Calculated properties

Formula  Case  Functional  Remark  Gallium 2p3/2 core-electron binding energy shift (ΔCEBE) from the same level in the substrate [eV]
clean β-Ga2O3(010) surface  surface Ga atom (bonded to 2 O, and to 2 F of the adsorbate; 0.2 Å below the adsorbate-free surface's top heavy atom) beside reacted NF3 (split into NO (with O from the slab, with no bond to the surface) and 3 × F (on Ga)), adsorbed at an areal density of 0.73/nm²  HSE06 ΔSCF on r2SCAN+rVV10 geometries  its lab check passed, but had no case like this; the surface is metastable, as it has a lower form; other products may be lower  1.35